Computed values

We ran hybrid DFT (HSE06) on Gd4Zr3O12 (gadolinium zirconium oxide) (P-1) and found that its ε_inf is 4.06, its optical refractive index is 2.01, its birefringence Δn is 0.049, its reflectivity below the band gap is 0.113 and its electronic polarisability is 31.3 Å³ per formula unit.
When BaEu2PtO5 (P-4b2) is calculated with PBEsol+U, the ε_inf is 5.89, the ε_ionic is 24.0, the optical refractive index is 2.43, the birefringence Δn is 0.098, the reflectivity below the band gap is 0.173 and the electronic polarisability is 19.0 Å³ per formula unit.
When Cu2VO3(PO4) (Cm) is calculated with hybrid DFT (HSE06), the ε_inf is 3.69, the optical refractive index is 1.92, the birefringence Δn is 0.203, the reflectivity below the band gap is 0.099 and the electronic polarisability is 14.9 Å³ per formula unit.
We ran r²SCAN+U and HSE06 on Sc2V2O7 (scandium vanadium oxide) (Fd-3m) (remark: has imaginary modes) and found that its ε_inf is 5.81, its optical refractive index is 2.41, its birefringence Δn is 0.000, its reflectivity below the band gap is 0.171, its electronic polarisability is 16.7 Å³ per formula unit and its ωLO,max is 793 cm^-1.
We ran hybrid DFT (HSE06) on KTcCl3 (potassium technetium chloride) (C2/c) and found that its ε_inf is 3.33, its optical refractive index is 1.83, its birefringence Δn is 0.104, its reflectivity below the band gap is 0.085 and its electronic polarisability is 12.8 Å³ per formula unit.
When KTbP4O12 (P21) is calculated with hybrid DFT (HSE06), the ε_inf is 2.52, the optical refractive index is 1.59, the birefringence Δn is 0.018, the reflectivity below the band gap is 0.052 and the electronic polarisability is 19.1 Å³ per formula unit.
When La2ZnCoO6 (R-3) is calculated with hybrid DFT (HSE06), the ε_inf is 6.09, the optical refractive index is 2.47, the birefringence Δn is 0.026, the reflectivity below the band gap is 0.179 and the electronic polarisability is 17.4 Å³ per formula unit.
When Sr2YFe2AlO7 (Ima2) is calculated with hybrid DFT (HSE06), the ε_inf is 3.82, the optical refractive index is 1.95, the birefringence Δn is 0.010, the reflectivity below the band gap is 0.104 and the electronic polarisability is 20.1 Å³ per formula unit.
We ran hybrid DFT (HSE06) on Ag2InBSe4 (I-4) and found that its ε_inf is 7.35, its optical refractive index is 2.71, its birefringence Δn is 0.019, its reflectivity below the band gap is 0.213 and its electronic polarisability is 30.5 Å³ per formula unit.
We ran DFT (r2SCAN) on BaMg2Sn2O7 (I4/mmm) and found that its ε_inf is 3.83, its ε_ionic is 10.8, its optical refractive index is 1.96, its birefringence Δn is 0.032, its reflectivity below the band gap is 0.105 and its electronic polarisability is 17.1 Å³ per formula unit.
We ran DFT (r2SCAN) on Zr2TiPd4Sb4 (zirconium titanium palladium antimonide) (I-42m) and found that its ε_inf is 18.4, its ε_ionic is 3.17, its optical refractive index is 4.29, its birefringence Δn is 0.070, its reflectivity below the band gap is 0.386 and its electronic polarisability is 50.0 Å³ per formula unit.
Experimentally, CaY4Si3O13 (P63/m) has a refractive index of 1.816 (single crystal, along c, 300 K, Nd-doped). We ran hybrid DFT (HSE06) on CaY4Si3O13 (P63) and found that its ε_inf is 3.27, its optical refractive index is 1.81, its birefringence Δn is 0.009, its reflectivity below the band gap is 0.083 and its electronic polarisability is 26.4 Å³ per formula unit.